WPd₄ (I4/mmm, #139); DFT-HSE06; formation energy: -0.08 eV atom⁻¹
NaLiTiF₆ (P312, #149); rSCAN (remark: doubtful: it includes the strain energy of another functional's geometry); formation energy: -3.46 eV atom⁻¹
La4Zn4As3P (Imm2); DFT (LDA) (remark: doubtful: it includes the strain energy of another functional's geometry); formation energy: -0.87 eV atom⁻¹
Rb₂CdF₂Cl₂ (I4/mmm, #139); vdW-DF3-opt2; formation energy: -2.27 eV atom⁻¹
CaAgSbO₄ (I4̄, #82); DFT-PBEsol; formation energy: -1.43 eV atom⁻¹
Al8CoPtNi2 (C2/m); LAK (remark: doubtful: it includes the strain energy of another functional's geometry); formation energy: -0.39 eV atom⁻¹
AgAsSe₂ (R3m, #160); LAK; formation energy: 0.00 eV atom⁻¹ [expt.: AgAsSe2 (phase not stated): formation enthalpy = -0.141 eV/atom (298 K, EMF)]
MgBeGe₂P₄ (I4̄, #82); PET-OMAD-S (machine-learned potential); formation energy: -0.24 eV atom⁻¹